Q: What does HSE06 on r2SCAN geometries give for an O atom (bonded to 2 In and 1 Zn; 1.98 Å from the defect) at an O vacancy holding two H (charge +2; as one H on metal and a hydroxyl; the missing O was bonded to 4 In; nearest metals In at 2.3 Å, In at 2.3 Å, In at 2.3 Å, In at 2.6 Å and Ga at 3.6 Å) in InGaZnO4 in a low-density amorphous state at 5.53 g/cm³ (remark: such values missed their lab check; a learned potential made the glass)?
A: The nuclear quadrupole coupling constant C_Q of ¹⁷O is -5.53 MHz.